| Formula | Space group | System | Functional | Remark | Result |
|---|---|---|---|---|---|
| SnGe | P6₃mc | pressure: 1.5 GPa | r2SCAN | - | computed band gap 0.0 eV |
| Zr₃HfS₈ | P4/mmm | pressure: 5 GPa | PBEsol | - | density of states within about 0.4 eV of the Fermi energy 0.260 states/eV per atom |
| VHfS₃Se | - | sheet | LDA | - | magnetic moment per atom 0.1 μB/atom |
| Sn₂Na | I4/mmm | at the lattice parameters of NaIn₂ | PW91 | - | lowest ω_opt(Γ) (< 0 if imaginary) 27.17 1/cm |
| Al₂BaB₂O₇ | R32 | ε_biax = +3% in the (0001) plane | r2SCAN | - | me* 0.55 m_0 |
| PbGe₂Te₃ | Immm | - | r2SCAN | doubtful | hole effective mass mh* harmonically averaged over directions 0.063 m_0 |
| NbOS | - | sheet, in-plane strain: +2.4%, biaxial | PBE | doubtful | workfunction 6.0 eV |
| GaAuOSe | Pmm2 | pressure: 2 GPa | PBE+D3(BJ) | - | density of states within about 0.2 eV of the Fermi energy 0.402 states/eV per atom |